According to r2SCAN, V3S (I-42m) has a formation energy of -0.62 eV/atom.

At the r2SCAN+SOC level, free holes in GdFeO3-type BiRhO3 (remark: The undoped crystal's own electrons and holes change the coefficient by 10 μV/K or more up to 10¹⁹ per cm³ at 600 K and up to 10²⁰ at 900 K, and the second set's often at heavier doping and lower temperature too. Those values, of which some even have their sign reversed, hang on the gap, and on giving electrons and holes the same relaxation time. r2SCAN usually makes a gap too narrow. HSE06 gives these bands a gap of 1.65 eV) shows a Seebeck coefficient S at T = 900 K and doping concentration 1e+18 cm⁻³ of -57 μV/K, a Seebeck coefficient S at T = 900 K and doping concentration 1e+19 cm⁻³ of 37 μV/K, a Seebeck coefficient S at T = 900 K and doping concentration 1e+20 cm⁻³ of 349 μV/K and a Seebeck coefficient S at T = 900 K and doping concentration 1e+21 cm⁻³ of 210 μV/K.

At the r2SCAN level, Co3NiSi8 (Pm-3m) shows a high-frequency edge of the phonon DOS of 415 cm-1, a phonon band center of 298 cm-1, a θD (from mean phonon frequency) of 571 K, a widest gap in the phonon density of states of 0 cm-1, a zero-point energy (ZPE) of 55.4 meV/atom and a specific heat cv at 298 K of 0.544 J g⁻¹ K⁻¹.

At the r2SCAN level, α-copper(II) orthovanadate (remark: without LO-TO splitting) shows a highest optical phonon frequency at Γ of 901 cm-1.